Computed values

| formula | space group | method | shear modulus (Hill average) [GPa] | Young's modulus (Hill average) [GPa] | elastic constant C11 [GPa] | elastic constant C12 [GPa] | elastic constant C13 [GPa] | elastic constant C33 [GPa] |
|---|---|---|---|---|---|---|---|---|
| trigonal Sc2Ge2Se5 | P-3m1, No. 164 | DFT-LDA | 25.58 | 64.61 | 109.7 | 28.79 | 21.50 | 62.65 |